Ba2RuSnO6 (Fm-3m), at 6 GPa | SCAN (remark: doubtful: the run may have ended in a false, metastable or unconverged electronic or spin state) | mean density of states in a window of roughly ±0.2 eV centred on E_F: 0.852 states/eV per atom | maximum spin magnetic moment on a single atom: 0.000 μB
Ge9Si5 (R3m), +1.6% biaxial strain in the (0001) plane, other dimensions held | GFN1-xTB (tight binding) | computed band gap: 0.32 eV
monoclinic Ge₂SiN₄ (Pm) | DFT-PBEsol | cell parameter a: 7.904 Å | unit-cell edge length b: 3.023 Å | unit cell dimension c: 7.909 Å | D_calc: 4.653 g/cc | mean NN distance: 1.785 Å | cell angle beta (conventional cell): 120.0 °
L12 AuFe₃ | WC | magnetic moment per atom: 1.88 μB/atom
Nb2O5 (Pbam) | SevenNet-l3i5+D3(BJ) (machine-learned potential) | formation energy from the elements: -2.41 eV/atom [experimental value: Nb2O5 (phase not stated): formation enthalpy -1940 kJ/mol (298 K)]
MgZnO2 (R-3m), -1% biaxial strain in the (0001) plane | WC | electron effective mass: 0.26 m₀
hexagonal Co₉Mg₅P₇ (P-6), -2% [0001] uniaxial strain | DFT-PBEsol | computed band gap: 0.00 eV
cubic NiCo₃Si₈ (Pm-3m), uniaxially strained by +2% along [110], zero transverse strain | DFT-PBEsol | mean density of states in a window of roughly ±0.4 eV centred on E_F: 0.301 states/eV per atom | elastic strain energy: 4.693 meV per atom | uniaxial stress (+ tensile, − compressive): 5.960 GPa
rhombohedral ZnPbSeTe (R3m) | DFT-PBE | volume: 30.4 Å3/atom
cubic InAu (Pm-3m) | SCAN | volume: 20.1 Å3/atom
SrZrO2Se (P4/mmm) | DFT-PBEsol | formation energy from the elements: -2.59 eV/atom
monoclinic Li₄SiGeO₆ (Cm), +2.4% [001] uniaxial strain | vdW-DF2 | computed lowest direct bandgap: 3.814 eV